Simulation summary

At the HSE06//r²SCAN+rVV10 level, the reaction O(surface) + H2S(g) → S(surface) + H2O(g) on initially bare wurtzite ZnO (10-10) (8.9 nm⁻² O → S) (1.34 nm² slab cell) (remark: not checked against measurements; a rebuilt layer, which a real surface needn't reach) shows a ΔE_r averaged over coverage from 0 to this value of -0.94 eV and an average reaction energy from 6.0 per nm² to this coverage of -0.87 eV. At the r²SCAN+rVV10 level, a 4-atom Mo cluster on bare MgO(100) (unreacted with the surface) (remark: this method missed its lab check; the heaped form may be barely stable, or a saddle) shows an energy of the heaped or upright form less the flat-lying form of 0.89 eV.